Computed values

[r²SCAN molecular dynamics] pristine platinum (111) surface, one impact of a neutral 4 eV Xe atom, target at 0 K, bombarded at 45° to the normal, line of incidence 1.09 and 1.00 Å from two Pt atoms in the top surface plane, depth zero at the highest host atom, negative on the vacuum side (remark: one trajectory, not a mean): gain in potential energy (at 1.3 fs) = -0.06 eV, gain in potential energy (at 27.2 fs) = -0.10 eV, gain in potential energy (at 53.7 fs) = -0.12 eV, gain in potential energy (at 80.2 fs) = -0.02 eV, gain in potential energy (at 107.4 fs) = 0.34 eV, gain in potential energy (at 136.6 fs) = 1.37 eV
[B2GP-PLYP-D3(BJ)//ωB97X-D3(BJ)] the gas-phase ion-pair formation e⁻ + TeOCl2 → TeOCl⁺ + Cl⁻ + e⁻ (remark: not checked against measurements): thermochemical threshold energy at 0 K = 8.09 eV
[PBEsol ΔSCF on r²SCAN+rVV10 geometries] pristine tantalum (110) substrate, surface Ta atom (bonded to H and 10 Ta, and to O of the adsorbate; level with the adsorbate-free surface's top heavy atom) beside reacted H2O (split into OH (on Ta) and H (on Ta)), adsorbate coverage of 0.81 per nm² (remark: other products may be lower): core-level Ta 4f7/2 binding energy (from the Fermi level, calibrated to one measured line) = 22.20 eV, core-level Ta 4f7/2 binding-energy shift (relative to the substrate's own line) = 0.63 eV
[one-shot HSE06 on r²SCAN+rVV10 orbitals and geometries] a free-standing (-111) film of 6 cation layers cut from monoclinic (P21/c) HfO2, bare, doped with 1 Zr for Hf per 44 Å² cell, dopants in the second cation layer (remark: not checked against measurements): solution energy (taking up monoclinic ZrO2 and giving off monoclinic HfO2) = 0.003 eV per Zr
[HISS] O vacancy with added N near the amorphous HfO2/amorphous In2O3 interface, a-HfO2 side of interface 1, d = 5.4 Å (remark: one site in one model; a metastable level in HSE06; the defect moves or rebonds away from this site; includes a wider rearrangement of the stack; an unsure charge correction; the same calculation in HSE06 missed its lab check): transition level above valence band of amorphous In2O3 (+4/+3) = 2.48 eV
[r²SCAN+rVV10] wurtzite GaN with La on 8.33% of the cation sites, (0001) film at 0% biaxial strain, one quasi-random Ga44La4N48 cell, uniform polarization reversal through the layered hexagonal structure (remark: not checked against measurements): switching barrier = 507.8 meV per formula unit, energy of the reversed state relative to the start, with the dopants left in place = 1.2 meV per formula unit, spontaneous polarization (half the charge switched along c) = 126.5 μC/cm²
[r²SCAN-D4/SMD//B3LYP-D4] the aqueous cleavage of the Si-O bond of Si(OH)2-O in the ring Si(OH)2O(SiH2O) (a cluster model of strained SiO2) by acid hydrolysis with H3O⁺, 3 further explicit waters, etchant at 1 mol/L, associative path (remark: this method missed its lab check; probably too high, as the hydronium must stay beside the bond): Gibbs energy barrier at 25 °C (largest rise from the reactants or any minimum reached first) = 45.9 kJ/mol, log10 of the Eyring rate per bond in s⁻¹ (25 °C, 1 mol/L of etchant) = 4.8
[rev-vdW-DF2//r²SCAN+rVV10] amorphous HfO2 surface bearing 6.7 OH groups per nm², (cyclopentadienyl)trimethoxohafnium adsorbed on a full inhibitor layer of bis(dimethylamino)dimethylsilane (bound by SiMe2(NMe2)2 + H* → SiC4H12N* + C2H7N; 1.7 per nm²), less one molecule per cell,, slab cell with a surface area of 1.19 nm² (remark: not checked against measurements; one patch of a glass that a learned potential made): molecular adsorption energy (negative if bound) = -1.54 eV
[RPBE ΔSCF on r²SCAN+rVV10 geometries] pristine cobalt (0001) substrate, Mo atom (in Cl3MoO; bonded to O and 3 Cl, and to Co of the surface) of the adsorbed product of the step MoOCl4 → MoOCl3* + Cl*, adsorbate coverage of 1.19 per nm² (remark: its lab check passed, but had no case like this; its calibration, in a metal, may not carry over; the product may have lower forms; about the mean of a spin-split line; less sure for a transition metal in a compound): core-level Mo 3d5/2 binding energy (from the Fermi level, calibrated to one measured line) = 228.58 eV
[GGA-PBEsol] antipolar orthorhombic (Pbca) Hf0.5Zr0.5O2 with Ba on 6.25% of the cation sites and compensating vacancies on 3.12% of the O sites, stress-free, one quasi-random Hf15Zr15Ba2O62 cell (remark: not checked against measurements): computed band gap (counting any defect levels) = 3.9 eV
[binary-encounter-Bethe (BEB) theory on Hartree-Fock orbitals with an ωB97M-V threshold] gaseous CHF2CHF2, name: 1,1,2,2-tetrafluoroethane (remark: not checked against measurements; its ionization threshold is unsure): electron-impact ionization rate coefficient (Maxwellian electrons, kT = 2 eV) = 1.7e-17 m³/s, electron-impact ionization rate coefficient (Maxwellian electrons, kT = 3 eV) = 2.5e-16 m³/s, electron-impact ionization rate coefficient (Maxwellian electrons, kT = 5 eV) = 2.9e-15 m³/s, electron-impact ionization rate coefficient (Maxwellian electrons, kT = 10 eV) = 2.6e-14 m³/s
[PBE0-D3(BJ)//ωB97X-D3(BJ)] F-atom loss on electron ionization of gaseous TaF4Cl (products: TaF3Cl⁺ + F + 2 e⁻) (remark: not checked against measurements): thermochemical threshold energy at 0 K = 13.24 eV
[ωB97X-D3(BJ)] transition state of the gas-phase silylation Pt(acac)2 + SiH4 → Pt(SiH3)(acac) + Hacac, singlet path, step 1 of 2; Hacac: acetylacetone (enol), acac: acetylacetonate: H-O distance (bond that the reaction forms) = 2.36 Å, H-O Mayer bond order (bond that the reaction forms) = 0.00
[RPBE//r²SCAN+rVV10] bare Cu(111), reaction pyrrole → NC4H4* + H* (by N-H scission), 0.88 nm² cell (remark: not checked against measurements): reaction energy (from the separated reactants to the adsorbed products, with the surface annealed) = 1.00 eV
[GGA-PBEsol] NbOI2-type NbOBr2 monolayer, with -2% biaxial strain applied, after relaxing an initially polar structure (remark: not checked against measurements; it has no polar well): lattice constant along the metal-oxygen chain axis = 3.786 Å, lattice constant along the halogen-bridged axis = 6.826 Å, thickness between its outer atomic planes = 4.20 Å, metal dimerization (long minus short metal-metal distance across the halogen bridges) = 0.912 Å, 2D stress along the metal-oxygen chain axis (positive if tensile) = -3.21 N/m, 2D stress along the halogen-bridged axis (positive if tensile) = -1.44 N/m
[scalar-relativistic r²SCAN] helium–strontium neutral-atom pair in isolation, lowest state found, E(AB) − E(A) − E(B) (remark: not checked against measurements): interaction energy (0.7 Å apart) = 78.60 eV, interaction energy (0.8 Å apart) = 51.98 eV, interaction energy (0.9 Å apart) = 35.74 eV, interaction energy (1 Å apart) = 25.12 eV, interaction energy (1.1 Å apart) = 17.78 eV, interaction energy (1.2 Å apart) = 12.58 eV